Relaxed structures from a DFT study of these cases:
- cleavage on the (111) plane of SrTiO3 (Pm-3m); cubic perovskite structure
- the (111) surface of SrTiO3 (Pm-3m); cubic perovskite structure

They can include metastable forms, forms that only their symmetry keeps from distorting, and reference structures, such as a clean host or a free molecule. Many lattices were held, and may come from another functional. Learned potentials proposed many of the starting structures, and made any amorphous part.

A slab (21 O, 7 Sr and 7 Ti atoms), relaxed in r2SCAN with the first 9 atoms held:
35
Lattice="5.5245 0 0 2.7623 4.7844 0 0 0 28.3" pbc="T T F"
Sr 2.762 1.595 13.016
O 5.525 1.595 13.016
O 4.143 3.987 13.016
O 6.906 3.987 13.016
Ti 0 0 14.144
O 1.381 0.797 15.271
O 4.143 0.797 15.271
O 2.762 3.19 15.271
Sr 5.525 3.19 15.271
Sr 2.762 1.255 6.269
O 4.118 3.988 6.394
O 6.931 3.988 6.394
Ti 2.762 4.533 7.418
O 1.383 1.067 8.324
O 4.141 1.067 8.324
Sr 5.525 3.178 8.472
O 2.762 3.359 8.785
Ti 2.762 1.545 9.579
O 5.525 4.715 10.598
O 1.381 2.311 10.82
O 4.144 2.311 10.82
Sr 2.762 4.768 10.846
Ti 5.525 3.118 11.856
Ti 2.762 1.488 16.426
Sr 2.762 4.718 17.41
O 5.525 4.669 17.356
O 1.386 2.29 17.67
O 4.139 2.29 17.67
Ti 5.525 3.113 18.736
O 4.152 4.268 19.584
O 6.897 4.268 19.584
Sr 2.762 1.68 19.826
O 5.525 1.864 20.14
Ti 2.762 4.707 20.675
O 2.762 3.475 21.828

A slab (21 O, 7 Sr and 7 Ti atoms), relaxed in r2SCAN with the first 9 atoms held:
35
Lattice="5.5245 0 0 2.7623 4.7844 0 0 0 28.3" pbc="T T F"
Sr 2.762 1.595 13.016
O 5.525 1.595 13.016
O 4.143 3.987 13.016
O 6.906 3.987 13.016
Ti 0 0 14.144
O 1.381 0.797 15.271
O 4.143 0.797 15.271
O 2.762 3.19 15.271
Sr 5.525 3.19 15.271
O 3.624 4.512 6.077
Sr 2.394 1.451 6.24
O 6.631 3.574 6.534
Ti 7.919 4.523 7.345
O 4.004 1.065 8.135
O 1.272 0.971 8.503
Sr 5.305 3.157 8.551
O 2.741 3.327 8.709
Ti 2.617 1.556 9.58
O 5.568 4.72 10.622
O 4.206 2.31 10.771
Sr 8.237 4.762 10.816
O 1.439 2.338 10.857
Ti 5.493 3.136 11.868
Ti 2.763 1.487 16.428
Sr 2.763 4.717 17.408
O 5.527 4.667 17.353
O 1.39 2.289 17.669
O 4.142 2.289 17.669
Ti 5.526 3.112 18.736
O 4.154 4.268 19.58
O 6.899 4.269 19.581
Sr 2.764 1.68 19.826
O 5.528 1.863 20.138
Ti 2.765 4.704 20.672
O 2.764 3.465 21.818

A slab (21 O, 7 Sr and 7 Ti atoms), relaxed in r2SCAN with the first 9 atoms held:
35
Lattice="5.5245 0 0 2.7623 4.7844 0 0 0 28.3" pbc="T T F"
Sr 2.762 1.595 13.016
O 5.525 1.595 13.016
O 4.143 3.987 13.016
O 6.906 3.987 13.016
Ti 0 0 14.144
O 1.381 0.797 15.271
O 4.143 0.797 15.271
O 2.762 3.19 15.271
Sr 5.525 3.19 15.271
O 3.569 4.592 6.02
Sr 2.391 1.459 6.263
O 6.61 3.59 6.542
Ti 7.914 4.536 7.335
O 4.019 1.06 8.157
O 1.287 0.956 8.5
Sr 5.325 3.149 8.579
O 2.756 3.316 8.681
Ti 2.623 1.558 9.586
O 5.567 4.727 10.632
O 1.432 2.348 10.841
O 4.199 2.317 10.777
Sr 8.237 4.761 10.807
Ti 5.49 3.14 11.88
Ti 2.763 1.485 16.434
Sr 2.763 4.713 17.413
O 5.525 4.668 17.355
O 1.386 2.288 17.665
O 4.139 2.288 17.667
Ti 5.525 3.102 18.743
O 4.153 4.261 19.585
O 6.898 4.26 19.584
Sr 2.763 1.663 19.826
O 5.525 1.851 20.13
Ti 2.763 4.683 20.683
O 2.762 3.417 21.797

A slab (42 O, 14 Sr and 14 Ti atoms), relaxed in r2SCAN with the first 18 atoms held:
70
Lattice="5.5245 0 0 0 9.5687 0 0 0 28.3" pbc="T T F"
O 0 1.595 13.016
Sr 2.762 1.595 13.016
O 1.381 3.987 13.016
O 4.143 3.987 13.016
Sr 0 6.379 13.016
O 2.762 6.379 13.016
O 1.381 8.771 13.016
O 4.143 8.771 13.016
Ti 0 0 14.144
Ti 2.762 4.784 14.144
O 1.381 0.797 15.271
O 4.143 0.797 15.271
Sr 0 3.19 15.271
O 2.762 3.19 15.271
O 1.381 5.582 15.271
O 4.143 5.582 15.271
O 0 7.974 15.271
Sr 2.762 7.974 15.271
O 3.638 4.5 6.083
O 0.876 9.285 6.083
Sr 2.4 1.448 6.238
Sr 5.162 6.233 6.238
O 1.114 3.574 6.531
O 3.877 8.359 6.531
Ti 2.401 4.523 7.346
Ti 5.163 9.307 7.346
O 4.006 1.065 8.132
O 1.244 5.849 8.132
O 1.274 0.974 8.5
Sr 5.309 3.157 8.546
O 4.036 5.759 8.5
Sr 2.547 7.941 8.546
O 2.743 3.328 8.711
O 5.505 8.112 8.711
Ti 2.619 1.555 9.58
Ti 5.381 6.34 9.58
O 0.045 4.719 10.619
O 2.807 9.503 10.619
O 4.208 2.308 10.77
Sr 2.714 4.762 10.817
O 1.446 7.093 10.77
Sr 5.476 9.546 10.817
O 1.441 2.336 10.858
O 4.204 7.12 10.858
Ti 5.494 3.136 11.867
Ti 2.732 7.92 11.867
Ti 2.763 1.487 16.427
Ti 0 6.271 16.427
O 0 4.669 17.355
Sr 2.762 4.716 17.41
Sr 0 9.501 17.41
O 2.763 9.453 17.355
O 1.385 2.289 17.669
O 4.138 2.29 17.671
O 1.376 7.074 17.671
O 4.148 7.074 17.669
Ti 0 3.111 18.737
Ti 2.762 7.896 18.737
O 1.372 4.267 19.583
O 4.153 4.268 19.584
O 1.39 9.052 19.584
O 4.135 9.051 19.583
Sr 2.762 1.679 19.825
Sr 0 6.464 19.825
O 0 1.864 20.139
O 2.762 6.648 20.139
Ti 2.762 4.705 20.675
Ti 0 9.49 20.675
O 2.761 3.472 21.826
O 5.523 8.256 21.826

A slab (42 O, 14 Sr and 14 Ti atoms), relaxed in r2SCAN with the first 18 atoms held:
70
Lattice="2.7623 4.7844 0 -8.2868 4.7844 0 0 0 28.3" pbc="T T F"
Sr -2.762 1.595 13.016
O 0 1.595 13.016
O -6.906 3.987 13.016
O -4.143 3.987 13.016
O -1.381 3.987 13.016
O 1.381 3.987 13.016
Sr -5.525 6.379 13.016
O -2.762 6.379 13.016
Ti 0 0 14.144
Ti -2.762 4.784 14.144
O -1.381 0.797 15.271
Sr -5.525 3.19 15.271
O -2.762 3.19 15.271
Sr 0 3.19 15.271
O -6.906 5.582 15.271
O -4.143 5.582 15.271
O -1.381 5.582 15.271
O -5.525 7.974 15.271
O 1.584 4.142 6.326
O -2.793 6.13 6.327
Sr 0.046 6.127 6.33
Sr -5.281 6.467 6.331
O -1.536 3.602 6.403
O -6.647 4.315 6.403
Ti -2.562 4.692 7.397
Ti -5.342 9.443 7.396
O -1.328 0.959 8.446
O -3.096 3.031 8.409
O -4.255 5.456 8.446
O -6.934 5.953 8.406
Sr 0.118 3.252 8.498
Sr -2.756 7.843 8.497
O -1.347 5.358 8.589
O -5.312 8.059 8.588
Ti -2.659 1.631 9.609
Ti -5.505 6.274 9.61
O -1.389 2.509 10.693
O -5.631 4.734 10.694
Sr -8.261 4.773 10.798
Sr -2.739 4.768 10.797
O 0.108 4.821 10.777
O -4.122 7.065 10.777
O -6.883 7.19 10.799
O -1.381 7.152 10.8
Ti 0.055 3.209 11.874
Ti -2.749 7.915 11.871
Ti -5.53 6.438 16.4
Ti -0.032 6.388 16.458
Sr -0.049 0.058 17.415
O 0.065 4.724 17.408
Sr -2.757 4.802 17.391
O -1.398 2.47 17.51
O -6.945 7.09 17.46
O -1.483 7.107 17.51
O -4.224 7.301 17.562
O -5.394 4.747 17.737
Ti -0.077 3.259 18.621
Ti -2.735 7.904 18.786
O 1.548 3.915 19.582
Sr -5.641 6.444 19.587
O 0.075 1.642 19.724
O -3.223 6.124 19.667
O -1.218 4.228 19.755
O -4.03 3.263 20.113
O -6.727 4.034 20.072
Ti -0.073 0.075 20.622
Ti -2.827 4.586 20.567
Sr -0.278 5.984 21.535
O 1.878 5.144 22.123
O -2.319 4.827 22.197

A slab (42 O, 14 Sr and 14 Ti atoms), relaxed in r2SCAN with the first 18 atoms held:
70
Lattice="5.5245 0 0 0 9.5687 0 0 0 28.3" pbc="T T F"
O 0 1.595 13.016
Sr 2.762 1.595 13.016
O 1.381 3.987 13.016
O 4.143 3.987 13.016
Sr 0 6.379 13.016
O 2.762 6.379 13.016
O 1.381 8.771 13.016
O 4.143 8.771 13.016
Ti 0 0 14.144
Ti 2.762 4.784 14.144
O 1.381 0.797 15.271
O 4.143 0.797 15.271
Sr 0 3.19 15.271
O 2.762 3.19 15.271
O 1.381 5.582 15.271
O 4.143 5.582 15.271
O 0 7.974 15.271
Sr 2.762 7.974 15.271
O 2.72 4.173 5.921
Sr 2.593 1.734 6.187
O 0.126 1.597 6.449
O 3.753 9.102 6.571
Ti 5.198 0.124 7.393
Ti 2.781 4.737 7.539
O 1.621 0.664 8.436
O 2.752 3.138 8.427
O 4.242 5.538 8.351
O 1.427 5.626 8.425
O 0.056 8.017 8.498
Sr 2.722 7.979 8.537
Sr 5.505 3.161 8.586
O 4.346 0.938 8.791
Ti 5.515 6.456 9.508
Ti 2.68 1.513 9.651
O 1.298 2.345 10.678
O 0.031 4.781 10.715
O 4.107 7.153 10.681
O 2.773 0.004 10.81
O 4.047 2.497 10.838
Sr 2.725 4.788 10.831
O 1.366 7.181 10.762
Sr 5.508 9.543 10.816
Ti 5.461 3.211 11.855
Ti 2.741 7.955 11.894
Ti 2.74 1.614 16.394
Ti 5.462 6.357 16.433
O 4.047 7.073 17.448
Sr 5.509 0.025 17.47
O 1.366 2.388 17.523
Sr 2.725 4.78 17.456
O 2.772 9.566 17.479
O 4.108 2.417 17.609
O 0.03 4.789 17.573
O 1.299 7.224 17.609
Ti 2.683 8.055 18.637
Ti 5.517 3.112 18.78
O 4.349 8.632 19.495
Sr 5.509 6.409 19.701
O 0.061 1.551 19.791
Sr 2.724 1.587 19.751
O 1.437 3.94 19.856
O 4.253 4.032 19.943
O 2.759 6.429 19.858
O 1.624 8.902 19.854
Ti 2.787 4.83 20.747
Ti 5.201 9.443 20.895
O 3.757 0.466 21.717
O 0.127 7.969 21.838
Sr 2.595 7.834 22.1
O 2.718 5.395 22.365
